Compound  Space group  Functional  Result
Ca₂Au₃Zn₄Ga  No. 115  DFT (r2SCAN)  optical reflectivity R at 450 nm 71 %; optical reflectivity R at 550 nm 75 %; optical reflectivity R at 633 nm 77 %; optical reflectivity R at 650 nm 77 %
Na₂(HPO₃F)₂·5H₂O  No. 15  r2SCAN+rVV10  energy spacing of the two uppermost valence bands 0.00 eV
Am₄Cm₆O₁₉  No. 8  DFT (r2SCAN)  plasma energy 0.82 eV; Fermi velocity vF (rms) 1.07 ×10⁵ m/s; figure of merit ρ0λ 87.0 ×10⁻¹⁶ Ω m²; minimum plasma frequency 0.43 eV; maximum Drude plasma frequency 0.99 eV; ρ × λ (best axis) 65.4 ×10⁻¹⁶ Ω m²
yttrium oxyselenide  No. 164  hybrid DFT (HSE06)  calculated direct band gap 3.40 eV; calculated Eg^SOC 3.04 eV; calculated minimum direct band gap with spin-orbit coupling 3.26 eV
C₂₂H₁₈Cl₂N₂Pd  No. 2  r2SCAN+rVV10  closest H–C contact distance 1.08 angstrom; closest N–C contact distance 1.34 angstrom; distance between nearest carbon atoms 1.38 angstrom; closest N–Pd contact distance 2.02 angstrom; closest Pd–Cl contact distance 2.32 angstrom
Ta₆NiAu  No. 200  DFT (r2SCAN)  optical reflectivity R at 450 nm 65 %; optical reflectivity R at 550 nm 66 %; optical reflectivity R at 633 nm 62 %; optical reflectivity R at 650 nm 62 %
C7H7BN2O  P21/c  r2SCAN+rVV10  energy above the ground-state hull 239 meV per atom; atomisation energy per atom 5.18 eV atom⁻¹; mass density 1.50 g/cm³
OsGa3  P42/mnm  DFT (r2SCAN)  bulk modulus 136 GPa
Sr₄Ag₃Ga  No. 25  DFT (r2SCAN)  average Sr Bader charge 1.28 e; average Ag Bader charge -1.28 e; average Ga Bader charge -1.26 e
Ti₃Ni₄Bi₄  No. 121  DFT (r2SCAN)  mean Ti Bader volume 11.5 Å3; mean Ni Bader volume 16.7 Å3; mean Bi Bader volume 28.6 Å3
Hf₄CTe₅  No. 12  DFT (r2SCAN)  unscreened free-electron (Drude) plasma energy 2.60 eV; lowest of the three principal unscreened plasma energies 1.43 eV; energy of the lowest-lying plasmon 18.26 eV; fraction of incident sunlight absorbed by an opaque specimen 59 %; visible light transmittance of a 10 nm film 41 %; width of the energy range where the principal components of Re ε differ in sign 0.00 eV
β-K₂Hg₃Ge₂S₈  -  r2SCAN+rVV10  elastic constant C44 12.5 GPa; elastic constant C55 12.5 GPa; elastic constant C66 13.1 GPa; elastic constant C15 3.0 GPa; elastic constant C25 2.1 GPa; elastic constant C35 5.3 GPa
In₄SnBi  No. 51  DFT (r2SCAN)  Fermi-level density of states 0.43 per eV per atom
HoNi2Si2  I4/mmm  DFT (r2SCAN)  closest Ni–Si contact distance 2.28 angstrom; closest Ho–Si contact distance 3.03 angstrom
AgTi₄S₈  No. 166  DFT (r2SCAN)  width of the energy range where the principal components of Re ε differ in sign 0.26 eV; mean imaginary part of the interband dielectric function from 800 to 2500 nm 5.4
C₁₀H₈Cl₂CuN₂  No. 15  r2SCAN+rVV10  average N Bader charge -1.30 e; average H Bader charge 0.10 e; average Cu Bader charge 1.06 e; average C Bader charge 0.20 e; average Cl Bader charge -0.65 e
SrAgP₂O₇  No. 14  r2SCAN shifted to the HSE06 gap  calculated absorption onset relative to the band gap 0.04 eV; photon energy at which the direct absorption coefficient reaches 10 μm⁻¹ 2.43 eV; linear absorption coefficient (direct transitions, 589 nm) 0.00 per μm; ideal solar cell efficiency η (thickness L = 0.5 μm, direct absorption) 12.4 %
SrRuGe3  P63/mmc  DFT (r2SCAN)  interband part of Im ε(ω) at a photon energy of 3 eV 24; interband part of Im ε(ω) at a photon energy of 5 eV 11
Cs₂LiSbBr₆  No. 225  r2SCAN+rVV10 shifted to the HSE06 gap  RI (long-wavelength limit) 2.05; optical dielectric constant 4.21; refractive index at 589 nm 2.17; Vd 11; photon energy at which the direct absorption coefficient reaches 1 μm⁻¹ 3.47 eV; calculated absorption onset relative to the band gap 0.48 eV
YZrRu₄  No. 216  DFT (r2SCAN)  plasma energy 2.83 eV; Fermi velocity vF (rms) 3.25 ×10⁵ m/s; figure of merit ρ0λ 21.7 ×10⁻¹⁶ Ω m²
MnInSnCl₅  No. 15  r2SCAN+U+rVV10  magnetization M 0.00 μB/atom
Nb₃TeI₄Cl₃  No. 156  r2SCAN+rVV10 shifted to the HSE06 gap  ordinary refractive index at 589 nm 3.04; c-axis refractive index at 589 nm 2.90
CaBe2Ge2-type SmNi₂As₂  -  DFT (r2SCAN)  interband part of Im ε(ω) at a photon energy of 3 eV 12; interband part of Im ε(ω) at a photon energy of 5 eV 8.5
Na₄LiCe₃S₈  No. 166  DFT (r2SCAN)  mean Na Bader volume 9.5 Å3; mean Li Bader volume 4.2 Å3; mean Ce Bader volume 18.8 Å3; mean S Bader volume 34.1 Å3
Ca₃La₂Ir₃O₁₄  No. 12  DFT (r2SCAN)  Fermi-level density of states 0.074 per eV per atom
Y11Si10  I4/mmm  DFT (r2SCAN)  Y 4d electron count per atom (filled states) 2.1; occupied Y 4d band centre relative to EF -2.34 eV; Si 3p electron count per atom (filled states) 3.1; occupied Si 3p band centre relative to EF -2.50 eV
RaNbO₃  No. 221  DFT (r2SCAN)  calculated Eg^SOC 0.00 eV
Zr₅In₃Ga  No. 193  DFT (r2SCAN)  E_form -0.48 eV atom⁻¹
Sc₂HfSb₃  No. 139  r2SCAN+rVV10  elastic constant C11 143 GPa; elastic constant C12 82.5 GPa; elastic constant C13 24.7 GPa; elastic constant C33 200 GPa; elastic constant C44 31.5 GPa; elastic constant C66 87.3 GPa
Ti₂Ni₂SnSb  No. 122  DFT (r2SCAN)  mean atomic volume 17.2 Å³/atom
SnIrTe₄  No. 12  r2SCAN+rVV10  real part of the dielectric function at 633 nm 6.4; ε2 at 633 nm 23
Cu5SeS2  I4/mmm  r2SCAN+rVV10  closest Cu–S contact distance 2.24 angstrom; closest Cu–Se contact distance 2.65 angstrom